RuAgCu2 (space group P3m1); GGA-PBEsol (remark: doubtful); net spin moment: 0.07 μB per atom
PbSe₂ (lead diselenide) (space group I4/mcm), (100) face, film thickness 9.6 Å; WC (remark: doubtful: it includes the strain energy of another functional's geometry); specific surface energy: 0.40 J m-2
Co₂Ni₄Zr (space group I4/mmm), (101) face, film thickness 7.3 Å; BEEF-vdW; WF: 5.00 eV
GeAs₂ (germanium diarsenide), neutral As vacancy (site 4 of 4) in a sheet, simulation box of 48 atoms; GGA-PBEsol; net spin magnetization integrated over the cell: 1 Bohr magnetons; largest local spin magnetic moment μ_spin: 0.123 Bohr magnetons
AgAl₄IrNiPt (space group Amm2); GGA-PBEsol; mean atomic volume: 13.8 Å^3/atom
In₂Pt (space group Fm-3m), (311) face, film thickness 9.6 Å; GGA-PBEsol; specific surface energy: 1.25 J m-2
Hf₄MnRh₃ (space group P4/mmm); r²SCAN; mean atomic volume: 16.8 Å^3/atom
purple plague (AuAl2) (space group Fm-3m), Mg substituting for Au, 1 in 8; GGA-PBEsol; ΔE_sub: 2.96 eV
SrPd2In (space group R-3m), (11-20) surface, 11.5 Å film; r²SCAN+SOC; DOS near EF (about ±0.2 eV): 0.532 states/eV per atom
PdRu₄Si₅ (space group P4/mmm), (110) face, film thickness 4.1 Å; GGA-PBEsol; WF: 4.91 eV
Co₃Fe₂Pd₃ (space group P3m1); HSE; DOS near EF (about ±0.2 eV): 0.314 states/eV per atom; spin polarization near the Fermi level: -30.40 %; largest local spin magnetic moment μ_spin: 3.392 Bohr magnetons
CrIr₂Zn (space group P4/mmm), (110) face, film thickness 5.8 Å; r²SCAN (remark: doubtful); WF: 5.02 eV
CGe₂Si₅ (space group Cm); SOGGA (remark: doubtful: it includes the strain energy of another functional's geometry); heat of formation: 0.28 eV/atom
BeCd₃Se₂Te₂ (space group Cmm2); r²SCAN; bulk elastic modulus: 50 GPa
Pt₃S₅Se, Sb on the Pt site (next to 6 S) in a sheet, site fraction 1/9; r²SCAN (remark: doubtful); ionization potential (IP): 4.72 eV
TaVMo8Si6 (space group C2), neutral Si vacancy (next to 8 Mo, 1 Ta and 1 V), 32-atom cell; r²SCAN+SOC; DOS near EF (about ±0.4 eV): 0.614 states/eV per atom
Cd₂MgS₅Zn₂ (space group Cm), (010) face, film thickness 5.9 Å; HSE; ionization potential (IP): 6.64 eV
CIn₆NP (space group P-1); HSE; computed band-gap energy: 0.00 eV
PtAl₂ (platinum dialuminide), (311) film, approximately 7 Å thick; SOGGA; computed band-gap energy: 0.00 eV
HfS₄Se₂Sn₂ (space group C2/m); PET-OMat-S+D3(BJ) (machine-learned potential) (remark: without LO-TO splitting); highest Γ-point phonon frequency: 321 cm^-1
AuCu3-type Sn₃Y, (111) face, film thickness 10.7 Å; GGA-PBEsol; WF: 3.92 eV
Ru₅ScZr₄ (space group P4/mmm), (110) face, film thickness 9.1 Å; PET-MAD-S 1.6 (machine-learned potential); specific surface energy: 2.40 J m-2
M-type LuTaO4 (space group C2/c); DD-RSH-CAM; computed largest Eg near the Fermi energy: 6.936 eV; computed occupied-unoccupied gap: 6.936 eV
O₄RhSb (space group I4₁md), (110) face, film thickness 11.6 Å; MACE-MPA-0 (machine-learned potential); specific surface energy: 1.00 J m-2